DFT results

beta-Ga2O3 (C2/m), Al on Ga's site next to Mg on Ga's site, charge 0, spin 1/2, on the Ga site with 6 O at a mean 2.00 Å and the Ga site with 6 O at a mean 2.00 Å, about C1 symmetry, nucleus: O with 1 Ga at 1.93 Å, 1 Al at 2.00 Å and 1 Mg at 2.17 Å, with the most spin by HSE06 -> principal ¹⁷O hyperfine value (smallest in size) 73.7 MHz, principal ¹⁷O hyperfine value (middle in size) 76.0 MHz, principal ¹⁷O hyperfine value (largest in size) -307 MHz, core-polarization part of the isotropic ¹⁷O hyperfine coupling 108 MHz
Ru (P63/mmc), Ti-S pair (Ti on Ru's site and S on Ru's site), 96-site supercell, 2.67 Å apart, on lattice sites 2.65 Å apart, sharing 2 host neighbours by r2SCAN (remark: this method missed its lab check on indium's pairs in Cu and Ag) -> binding energy (positive if they attract) 0.343 eV
transition state of the gas-phase ligand exchange PtH(MeCp)(CH3)2 + BH3 → PtH2(MeCp)(CH3) + BH2CH3, singlet pathway by ωB97X-D3(BJ) -> magnitude of the imaginary frequency 254 cm-1, Pt-B distance (additional bond between the two reactants) 2.59 Å, Pt-B Mayer bond order (additional bond between the two reactants) 0.14, total Hirshfeld charge on the first reactant's atoms 0.17 e
reaction 178/5 CuAl(s) + Cu(hfac)2(g) → 61/15 Cu9Al4(s) + 4/3 Al2O3(s) + 19/6 Al4C3(s) + 4 AlF3(s) + 1/2 CH4(g), hfac: hexafluoroacetylacetonate by rev-vdW-DF2 (remark: this method missed its lab check, putting depositions too far uphill) -> electronic reaction energy -48.49 eV, reaction free energy with each gas at 1 bar (200 °C) -46.84 eV, reaction free energy with each gas at 1 bar (300 °C) -46.42 eV, reaction free energy with each gas at 1 bar (400 °C) -46.05 eV
C (carbon) (#227), nearest-neighbor C_i–B_C pair, charge 0, spin 1/2, about Cs symmetry, nucleus: C with 2 C at 1.25 to 1.35 Å and 1 B at 1.54 Å, part of the defect and with the most spin by r2SCAN on HSE06 geometries -> net spin on the atom (in its Voronoi cell) 0.665 electrons
Mg in place of one Si atom in the top plane of the Si-terminated ZrSi2(021) surface, axes c < a < b by rev-vdW-DF2 (remark: this method missed its lab check on pure metals; metastable, as the impurity lies lower away from the site) -> substitution energy (Mg taken from solid Mg, Si returned to solid Si) 0.41 eV, segregation energy (from the like site 5.6 Å deep, negative if this site is favored) -1.06 eV
4H-silicon carbide, nearest-neighbor H_i–Mg_Si pair, at the k site of Si, total magnetic moment 1 μ_B for q = 0 and 0 μ_B for q = -1 by HSE06 + one-dimensional multiphonon theory (remark: from an extrapolated curve; near or past the s-wave limit, so it only shows fast capture; such values missed their lab check badly, and real capture can be far faster) -> direct multiphonon capture cross-section at 300 K (hole capture at charge -1) 5.3e-14 cm², direct multiphonon capture cross-section at 150 K (hole capture at charge -1) 9.4e-14 cm², direct multiphonon capture cross-section at 450 K (hole capture at charge -1) 4.3e-14 cm², direct multiphonon capture coefficient at 300 K (hole capture at charge -1) 4.8e-07 cm³/s, activation energy of the capture cross-section near 300 K (hole capture at charge -1) -0.02 eV
low-cristobalite SiO2(101) with 4.9 single silanol groups per square nanometre, reaction O-Y(C5H5)2* + O3 → O-Y(C5H5)(C5H5O3)* (oxidant's insertion; following O-H* + YCp3 → O-Y(C5H5)2* + CpH; the grafted Y is bonded to one O and one OH of the surface), 1.63 nm² supercell by transition-state theory on HSE06-D3(BJ)//r2SCAN+rVV10 (remark: not checked against measurements; its electronic state is in doubt; one determinant describes ozone poorly) -> log10 of the rate constant of crossing the barrier in s⁻¹ (from the adsorbed state, 100 °C) 9.1, log10 of the rate constant of crossing the barrier in s⁻¹ (from the adsorbed state, 200 °C) 9.6, log10 of the rate constant of crossing the barrier in s⁻¹ (from the adsorbed state, 300 °C) 10.0, log10 of the rate constant of crossing the barrier in s⁻¹ (from the adsorbed state, 400 °C) 10.3
V_N near the Si3N4/Al0.25Ga0.75N interface on the polar faces of Al0.25Ga0.75N, 5.5 Å on the a-Si3N4 side of interface 1, Al0.25Ga0.75N(0001) metal face, site bonded to 3 Si atoms by HSE06 (remark: one site in one model; the defect moves or rebonds away from this site) -> net spin moment (charge state 0) 1 μB, shortest distance across the vacancy, Si-Si (charge state 0) 2.37 Å, largest Hirshfeld spin of one atom, on Si (charge state 0) 0.28 μB
oxygen vacancy in 2:1:2 amorphous In-Ga-Zn oxide (In:Ga:Zn cation ratio), S1 (161-atom structural model) by DD-PBE0 (remark: a learned potential made the glass; not checked against measurements; corrected for the glass's own relaxation) -> long-range migration barrier from the deepest site (charge +2) 1.63 eV
HfO2 (polar orthorhombic, No. 29) doped with Sc and V on 9.38% and 9.38% of the cation sites respectively, stress-free, single Hf26Sc3V3O64 special quasirandom structure, collective polarization reversal through the nonpolar tetragonal intermediate by r2SCAN+rVV10 (remark: the tetragonal structure is distorted) -> volume per cation site (at the transition state) 32.87 Å³, calculated band gap (at the transition state) 2.31 eV
DB_In (back bonds to 2 P + 1 O) near the Al2O3/InP interface on the In-terminated (001) face of InP, 0.4 Å into the InP from interface 2, the lower cation-terminated (001) face of InP against Al2O3, total charge 0, reaction: In-H + H2O → In-OH + H2 by r2SCAN+rVV10 (remark: one path at one site in one model; an end point may not be fully relaxed; the path dips below its start; not checked against measurements) -> energy of the initial state relative to the neutral passivated site alone and H2O in the gas -0.78 eV
fcc Ir symmetric tilt Σ5 (210)/[001] GB with Ru solute, solute swapped for an Ir atom 1.2 Å from the plane of the boundary, one per 0.83 nm² of boundary area by r2SCAN (remark: this method missed its lab check) -> segregation energy from a substitutional site in bulk Ir (negative if bound) 0.09 eV
theta-aluminum oxide, nearest-neighbor Si_Al–Mg_Al pair, most stable configuration of each charge state by HSE06 (remark: the supercell may bias an open shell's anisotropy; not checked against measurements) -> lowest principal value of the elastic dipole (positive if it expands the crystal) (charge +1, Fermi level at the valence band top) 0.9 eV, middle principal value of the elastic dipole (positive if it expands the crystal) (charge +1, Fermi level at the valence band top) 6.0 eV, highest principal value of the elastic dipole (positive if it expands the crystal) (charge +1, Fermi level at the valence band top) 8.7 eV
nitrogen vacancy with an added hydrogen atom near the interface of Si3N4 deposited on the polar faces of GaN, 1.5 Å deep in a-Si3N4 on Ga-face GaN (0001), interface 1 by r2SCAN (remark: one site in one model; a metastable level in HSE06; the glass itself may hold the carrier; the passivant doesn't stay bonded at the defect; the defect moves or rebonds away from this site; the same calculation in HSE06 missed its lab check) -> transition level above valence band of GaN (+2/+1) 1.58 eV
cubic BN (F-43m) with Ge on 6.25% of the B sites (5.3×10²¹ cm⁻³), periodic array of neutral dopants, at the undoped r2SCAN lattice by r2SCAN (remark: the same calculation in HSE06 missed its lab check) -> change from spin-orbit coupling in the optical effective mass (undoped host with as many electrons in rigid bands) 0.0 %
palladium incorporated at one Al lattice site 1.1 Å beneath the Al3Ta(110) surface (Al-terminated) by BEEF-vdW on rescaled rev-vdW-DF2 geometries (remark: the same calculation in rev-vdW-DF2 missed its lab check on pure metals) -> substitution energy (Pd taken from solid Pd, Al returned to solid Al) -0.06 eV, segregation energy (from the like site 4.0 Å deep, negative if this site is favored) -0.53 eV
CoYGe2 (#63) by PBEsol (remark: not checked against measurements) -> electron-phonon coupling constant λ 0.396, transport electron-phonon coupling constant λ_tr (along a) 0.376, transport electron-phonon coupling constant λ_tr (along b) 0.402, transport electron-phonon coupling constant λ_tr (along c) 0.387, logarithmic average phonon energy ω_log 14.4 meV
amorphous ternary oxide containing indium and zinc in a mole ratio of 1 to 3, O atom (of a hydroxyl; neighbours Zn at 2.01 Å (which has 4 O), Zn at 2.01 Å (5 O), Zn at 2.04 Å (4 O); H at 0.971 Å; 0.97 Å from the defect) at interstitial H (charge +1; as a hydroxyl; nearest metals Zn at 2.2 Å, Zn at 2.3 Å, Zn at 2.5 Å, Zn at 2.7 Å and Zn at 2.7 Å) by r2SCAN (remark: not checked against measurements; a learned potential made the glass; without the cell's charged background, about 0.2 eV higher per unit of positive charge; with the core hole its sign may differ) -> initial-state O 1s binding-energy shift (relative to its element's mean in the defect-free film) 0.90 eV, initial-state O 1s binding-energy shift (relative to the same atom without the defect) 1.27 eV
diffusion of silver in bulk rhodium by r2SCAN (remark: this method missed its lab check) -> activation energy including any defect formation 3.46 eV
V_Si near the SiO2/Si0.75Ge0.25(001) interface (Si0.75Ge0.25 pseudomorphic to Si), within Si0.75Ge0.25, 0.9 Å from interface no. 1 by HSE06 (remark: one site in one model; shallow levels aren't counted; the defect moves or rebonds away from this site; includes a wider rearrangement of the stack) -> stable charge with the Fermi level at the VBM of Si0.75Ge0.25 0.00 e, stable charge with the Fermi level at the CBM of Si0.75Ge0.25 -1 e
EtOH adsorbed on AlN(0001), with OH on three in four of the top Al atoms and H2O on the rest, coverage 1.00 per nm², intact by r2SCAN+rVV10 (remark: the slab has an unscreened polarization field; the surface is metastable, as it has a lower form) -> deformation energy of the surface 0.33 eV, deformation energy of the adsorbate 0.06 eV, interaction energy of the deformed adsorbate and surface -1.21 eV, nonlocal dispersion term of the adsorption energy -0.20 eV
Si dangling bond (backed by two N and one O) with the Si replaced by P, near the Si2N2O/Si(001) interface, a-Si2N2O side of interface 2, d = 3.4 Å by TASK (remark: one site in one model; one charge is only metastable; the same calculation in HSE06 missed its lab check) -> transition level above valence band of Si (+1/0) -0.68 eV, transition level above valence band of Si (0/-1) 2.16 eV
O(2×1)/W(110) with threefold-hollow adsorption at θ_O = 0.5, C atom (in CH3O; bonded to 3 H and O) of the adsorbed product of the step MeOH → OMe* + H* (MeOH dissociates at a bond to H), surface coverage 0.88 nm⁻² by r2SCAN+rVV10 (remark: the product may have lower forms) -> bond length C-H 1.09 Å, bond length C-O 1.45 Å, height above the adsorbate-free surface's top heavy atom 1.7 Å